Simulation summary

1. scandium chromium titanium oxide Sc2Cr2TiO8 (C2/m, no. 12): DFT (r2SCAN) elastic shear modulus 75.7 GPa, modulus of elasticity in tension 201 GPa
2. tantalum gallium boride Ta5GaB2 (I4/mcm, no. 140): DFT (r2SCAN) net magnetic moment μ 0.00 μB per atom